Calculated properties

We ran DFT (r2SCAN) on the tin fluoride SnF3 (space group I4/mmm) and found that its net magnetic moment μ is 0.00 μ_B/atom. When orthorhombic germanium(II) sulfide is calculated with hybrid DFT (HSE06), the net magnetic moment μ is 0.00 μ_B/atom. When TaGeSb (space group P4/nmm) is calculated with DFT (r2SCAN), the net magnetic moment μ is 0.00 μ_B/atom. We ran hybrid DFT (HSE06) on the zinc beryllium selenide ZnBeSe2 (space group Pmc2_1) and found that its net magnetic moment μ is 0.00 μ_B/atom. When the titanium carbide Ti7C (space group P3m1) is calculated with DFT (PBEsol), the net magnetic moment μ is 0.00 μ_B/atom. We ran r²SCAN+rVV10 on 1T-titanium(IV) selenide and found that its net magnetic moment μ is 0.00 μ_B/atom. We ran DFT (r2SCAN) on the rhodium copper hydride RhCuH2 (space group R-3m) and found that its net magnetic moment μ is 0.00 μ_B/atom. When chalcopyrite magnesium silicon diphosphide is calculated with r²SCAN+rVV10, the net magnetic moment μ is 0.00 μ_B/atom. We ran DFT (r2SCAN) on Zr2PN (space group P6_3/mmc) and found that its net magnetic moment μ is 0.00 μ_B/atom. When In2GeP2 (space group R3m) is calculated with DFT (r2SCAN), the net magnetic moment μ is 0.00 μ_B/atom. We ran DFT (r2SCAN) on LaRhGe (space group P213) and found that its net magnetic moment μ is 0.00 μ_B/atom. We ran r²SCAN+rVV10 on H2O (space group Cmcm) and found that its net magnetic moment μ is 0.00 μ_B/atom.